crystal  space group  system  functional  remark  result  measured
wurtzite beryllium telluride  P63mc, hexagonal  biaxially strained by -2.25% in the (0001) plane, cell otherwise fixed  DFT-r2SCAN  -  theoretical electronic band gap 2.2 eV  unstrained BeTe (F-43m): band gap 2.8 eV
NiCu2Zn  P4/mmm, tetragonal  -  AM05  -  theoretical electronic band gap 0.0 eV  -
Pb2TiVO6  P4/mmm, tetragonal  -  DFT-PBEsol  -  theoretical electronic band gap 0.0 eV  -
InGa7P5As3  Cm  +1% uniaxial strain along [010]  MACE-MPA-0 (machine-learned potential)  -  strain energy 0.716 meV/atom; longitudinal stress in uniaxial tension (+) or compression (−) 1.014 GPa  -
PbSiGe6  Amm2, orthorhombic  +1.6% [010] uniaxial strain, lateral dimensions fixed  DFT-PBE  -  strain energy 1.739 meV/atom; longitudinal stress in uniaxial tension (+) or compression (−) 1.512 GPa  -
Ti2CS  P63/mmc, hexagonal  -  revTPSS  -  mean density of states in a window of roughly ±0.2 eV centred on EF 0.255 states/eV per atom  -
AuIn4  Ccce, orthorhombic  biaxially strained by +2% in the (010) plane, cell otherwise fixed  DFT-r2SCAN  -  average distance from each atom to its closest neighbor 2.888 angstrom; minimum first-shell distance around Au 2.888 angstrom; maximum first-shell Au–neighbour separation r_max 2.895 angstrom  -
W2ReO9  Cmmm, orthorhombic  -  PW91  doubtful  mean density of states in a window of roughly ±0.4 eV centred on EF 0.154 states/eV per atom  -